First-principles data

Crystal; Case; Theory; ¹⁴N isotropic hyperfine coupling constant [MHz]; Dipolar hyperfine coupling T of ¹⁴N (A∥ = A_iso + 2T) [MHz]; ¹⁴N quadrupole coupling constant e²qQ/h [MHz]; Atomic spin population (Voronoi partitioning) [electrons]
beta-silicon nitride; C_{i} defect, charge +3, spin 1/2, about Cs symmetry, nucleus: N with 1 C at 1.41 Å and 2 Si at 1.73 Å, 1.41 Å from the atom with the most spin; PBEsol on HSE06 geometries; 13.8; 7.45; 2.13; 0.145